Simulation summary

3-fold coordinated VO with neighboring Ta and Sr in HfO2 for Δμ(O) = −2 eV was studied in our DFT code (r2SCAN, Freysoldt), where its trap depth of the first electron equals 1.47 eV, its first-electron optical trap depth equals 2.70 eV, its effective correlation energy U equals 0.422 eV and its binding energy Eb equals 2.22 eV.
vacancy on a fourfold site next to Sn and Sc in Y2O3 at a relative chemical potential Δμ(O) of −2 eV was studied in our DFT code (r2SCAN, Freysoldt), where its trap depth of the first electron equals 2.86 eV, its first-electron optical trap depth equals 4.36 eV and its effective correlation energy U equals -0.226 eV.
threefold vacancy beside Mg in ZrO2 at Δμ(O) = −4.5 eV was studied in VASP (PBEsol, Makov-Payne), where its trap depth of the first electron equals 0.348 eV, its effective correlation energy U equals 0.508 eV and its binding energy Eb equals 1.57 eV.